Computed values

Formula  Space group  Case  Theory  Remark  Calculated band gap [eV]
Li₂UBr₆  C2/m  -  DFT (r2SCAN)  -  0.9
Ti4VGe3  I4/mcm  (101) surface, 11.1 Å film  hybrid DFT (HSE06)  -  0.0
Ti<sub>2</sub>Sn intermetallic  -  thin film exposing the (10-10) face, ~8 Å thick  PBEsol+DMFT  -  0.0
Hf2NiCu3Al2  P3m1  -  hybrid DFT (HSE06)  -  0.0
YScRhPt intermetallic  #99  (1 1 0) facet, film thickness 11.7 Å  hybrid DFT (HSE06)  -  0.0
scandium zirconium phosphide (ScZr<sub>2</sub>P)  #63  -  hybrid DFT (HSE06)  -  0.0
magnesium titanium oxide (MgTi<sub>3</sub>O<sub>6</sub>)  -  thin film exposing the (11-20) face, thickness t ≈ 8 Å (ordered-cell indices), N substitution at the outermost O sites  hybrid DFT (HSE06)  -  2.1
Ti<sub>3</sub>Ir<sub>2</sub>NiGa<sub>2</sub>Si  #38  -  DFT (r2SCAN)  -  0.0
TaNb3Rh12  Im-3m  -  DFT (PBEsol)  -  0.0
scandium indium manganese selenide (ScInMnSe<sub>3</sub>)  #63  (1 1 0) facet, film thickness 3.7 Å  hybrid DFT (HSE06)  not the ground state; doubtful  1.3
calcium tungsten nitride (Ca<sub>3</sub>WN<sub>3</sub>)  #176  (0001) facet, film thickness 10.0 Å  DFT-LDA  -  0.0
okayamalite (Ca<sub>2</sub>B<sub>2</sub>SiO<sub>7</sub>)  -  (1 0 0) facet, film thickness 3.5 Å  HSEsol  -  5.6
GaAl<sub>2</sub>BN<sub>4</sub>  #82  (1 0 0) facet, film thickness 10.6 Å  WC  doubtful: the gap is so narrow that the bands may be crossed or inverted  0.1
Sc<sub>10</sub>SbAs<sub>7</sub>Se<sub>2</sub>  #6  -  hybrid DFT (HSE06)  -  0.0
palladium boride (Pd<sub>2</sub>B)  #58  (1 1 0) facet, film thickness 10.4 Å  MGGAC  -  0.0
ruthenium silicide (Ru<sub>8</sub>Si)  #12  -  DFT (r2SCAN)  -  0.0